{"formula": "Ca2PdAu3Cd2", "sg": "P3m1", "case": "on the lattice of Ca2PdAu3In2", "xc": "HSEsol+SOC", "density of states within about 0.2 eV of the Fermi level [states/eV per atom]": 0.380}
{"formula": "Ag3Sn4", "sg": "P-3m1", "xc": "r2SCAN", "remark": "doubtful: the average over energy may be far from the value at the Fermi level itself, and can even change the other way", "density of states within about 0.2 eV of the Fermi level [states/eV per atom]": 0.384}
{"formula": "RuIrO4", "sg": "Cmmm, No. 65", "xc": "PBEsol", "density of states within about 0.2 eV of the Fermi level [states/eV per atom]": 0.465}
{"formula": "indium monotelluride-II", "case": "+1.2% [111] uniaxial strain", "xc": "AM05", "density of states within about 0.2 eV of the Fermi level [states/eV per atom]": 0.477, "mean Fermi velocity [10⁵ m/s]": 9.719, "energy relative to the unstrained cell [meV/atom]": 0.649, "uniaxial stress, positive in tension [GPa]": 0.537}
{"formula": "bcc tantalum", "xc": "MS-B86bl", "density of states within about 0.2 eV of the Fermi level [states/eV per atom]": 1.324, "mean Fermi velocity [10⁵ m/s]": 6.099}
{"formula": "TiNi2Ga", "sg": "P4/mmm", "case": "-1.6% biaxial strain in the (001) plane", "xc": "MS1", "density of states within about 0.2 eV of the Fermi level [states/eV per atom]": 0.686, "mean Fermi velocity [10⁵ m/s]": 3.763, "energy relative to the unstrained cell [meV/atom]": 2.722, "mean in-plane stress, positive in tension [GPa]": -2.561}
{"formula": "CoPtTi2Si4", "sg": "Pm, No. 6", "xc": "vdW-DF-cx", "density of states within about 0.2 eV of the Fermi level [states/eV per atom]": 0.553}
{"formula": "gamma-CuTi-type TiAg", "xc": "HLE17", "density of states within about 0.2 eV of the Fermi level [states/eV per atom]": 0.785}